Computed values

## Cs4RhO4 (space group I4/m), F substituting for O, 1 in 16
GGA-PBEsol results
remark: not the ground state
substitution energy: -2.2 eV

## Ti₂WCuAl₈ (space group Amm2), Ga_Al center (next to 8 Al, 1 Cu, 2 Ti and 1 W), 1 out of 24
SevenNet-l3i5 (machine-learned potential) results
substitution energy: 0.1 eV

## wurtzite InAs, Cr_In center, 1 out of 18
AM05 results
remark: doubtful: it includes the strain energy of another functional's geometry
substitution energy: 1.8 eV

## Pb₂CdS₃ (space group Imm2), P_S center (4-fold site), 1 out of 15
revTPSS results
remark: doubtful: it includes the strain energy of another functional's geometry
substitution energy: 1.9 eV

## Ir₄PtAl₅ (space group P4/mmm), Si_Al center (next to 8 Ir), 1 out of 20
PET-OMAD-S (machine-learned potential) results
substitution energy: 0.9 eV

## RbMnO4 (space group Pnma), Re substituting for Mn, 1 in 4
DFT-LDA results
remark: doubtful: it includes the strain energy of another functional's geometry
substitution energy: -1.7 eV

## Ba₂Ti₆O₁₃ (space group C2/m), Lu_Ti center (site 3 of 3), 1 out of 12
GGA-PBEsol results
substitution energy: -0.7 eV

## Ta2RuPt (space group I4/mmm), Mo substituting for Ru, 1 in 8
r2SCAN meta-GGA results
substitution energy: 1.2 eV

## ScZrGa₄ (space group F4̄3m), Ti_Zr center, 1 out of 4
r2SCAN+D3(BJ) results
substitution energy: 0.7 eV

## Hf2MoPtSi2 (space group Pmn21), V substituting for Hf (9-fold site), 1 in 8
GGA-PBEsol results
substitution energy: 1.4 eV

## Pd₇SnGe₂ (space group Fmmm), Ag_Pd center (11-fold site), 1 out of 21
DFT-LDA results
remark: doubtful: it includes the strain energy of another functional's geometry
substitution energy: 1.0 eV

## layered LiNbO₂, Ca_Nb center, 1 out of 8
AM05 results
remark: doubtful: it includes the strain energy of another functional's geometry
substitution energy: 2.0 eV

## NaHgPbSb (space group F4̄3m), Sn_Sb center, 1 out of 8
r2SCAN meta-GGA results
remark: doubtful
substitution energy: 0.6 eV

## MgZn₂Te₃ (space group P2₁), Cd_Zn center (site 1 of 2), 1 out of 8
SevenNet-l3i5 (machine-learned potential) results
substitution energy: 0.1 eV

## wurtzite ZnO (space group P63mc), Mo substituting for Zn, 1 in 18
r2SCAN+rVV10 results
substitution energy: 3.3 eV

## Ti₅Si₃ (space group P6₃/mcm), Pt_Si center, 1 out of 12
r2SCAN+SOC results
remark: doubtful: it includes the strain energy of another functional's geometry
substitution energy: 0.4 eV

## antiperovskite Ca3SnO (space group Pm-3m), Se substituting for O, 1 in 7
SevenNet-l3i5 (machine-learned potential) results
substitution energy: 3.4 eV

## Ag₂BiO₃ (space group Pnn2), Zn_Ag center (3-fold site), 1 out of 8
DFT-LDA results
remark: doubtful: it includes the strain energy of another functional's geometry
substitution energy: -2.3 eV

## Pb₄SSe₂Te (space group P2/m), I_Te center, 1 out of 4
AM05 results
remark: doubtful: it includes the strain energy of another functional's geometry
substitution energy: 0.2 eV

## SrAu₂ZnSn (space group I4̄m2), Cu_Zn center, 1 out of 5
r2SCAN+rVV10 results
remark: doubtful: it includes the strain energy of another functional's geometry
substitution energy: 0.5 eV

## SiO₂ (space group C2/m), Mg_Si center (site 1 of 2), 1 out of 12
SevenNet-0 (machine-learned potential) results
substitution energy: 6.6 eV

## Sc₃Sb₂Te (space group C2/m), Sn_Sb center, 1 out of 10
HSE06 hybrid DFT results
substitution energy: 0.8 eV

## α-Sr2VO4 (space group I4/mmm), Na substituting for Sr, 1 in 10
GGA-PBEsol results
remark: doubtful
substitution energy: 2.4 eV

## La₂AgAl₇ (space group P4mm), Ga_Al center (site 4 of 5), 1 out of 28
r2SCAN+SOC results
remark: doubtful: it includes the strain energy of another functional's geometry
substitution energy: -0.2 eV

## chalcopyrite CdSiAs₂ (space group I4̄2d), Tl_Cd center, 1 out of 8
GGA-PBEsol results
substitution energy: 1.1 eV

## Mn2FeMoO6 (space group R3), Cl substituting for O (site 1 of 2), 1 in 24
r2SCAN meta-GGA results
remark: doubtful: the cells may differ in a second way, such as a distortion that only some of them made, so their differences needn't come from the stated change
substitution energy: 2.5 eV

## La₆SbBi₅ (space group C2/m), Sn_Bi center (site 1 of 3), 1 out of 15
GGA-PBEsol results
substitution energy: 1.0 eV

## Te (space group P3₁21), Sn_Te center, 1 out of 27
OFR2 results
remark: doubtful: it includes the strain energy of another functional's geometry
substitution energy: -0.1 eV

## C54 RuAl₂, Fe_Ru center, 1 out of 16
GGA-PBEsol results
substitution energy: 1.1 eV

## Mg5ZnGa2 (space group P63/mmc), In substituting for Zn, 1 in 6
GGA-PBEsol results
substitution energy: 0.3 eV

## RuWO₅ (space group Pmma), N_O center (next to 2 Ru), 1 out of 20
GGA-PBEsol results
substitution energy: 2.5 eV

## GaAlPSb (space group Pm), Ge_Sb center (site 2 of 2), 1 out of 8
HSE06 hybrid DFT results
remark: doubtful: it includes the strain energy of another functional's geometry
substitution energy: 0.9 eV